Computed values

HSE06 at r2SCAN's lattice run on zincblende InP (F-43m), vacancy-silicon pair (V_In–Si_In), charge -2, Cs symmetry (remark: further local modes may be missing) finished: average distance between the defect Si and its 4 neighbouring P atoms in a supercell of 64 lattice sites sampled at a single k-point = 2.312 Å